r2SCAN+rVV10 run on Mo₃SnS₄Se₄ (space group P3m1) finished: lattice constant a = 3.336 Å, lattice constant c = 25.47 Å
HSE06 run on MoSTe, Sb substituting for Mo (8-fold site) in a sheet, 1 in 12 (remark: doubtful: it includes the strain energy of another functional's geometry) finished: substitution energy = 4.98 eV